amorphous In-Ga-Zn-O (In:Ga:Zn = 1:1:4), In atom (bonded to 5 O; to 6 O without the defect; 3.95 Å from the defect) at interstitial H (charge -1; as H on metal; nearest metals Zn at 1.9 Å, In at 1.9 Å, Zn at 2.2 Å, Zn at 2.5 Å and Zn at 3.2 Å); HSE06 on r2SCAN geometries (remark: such values missed their lab check, which had only other elements; a learned potential made the glass; usually not the lowest form at this charge; includes a lasting rearrangement of the glass); quadrupole coupling C_Q of ¹¹⁵In 183 MHz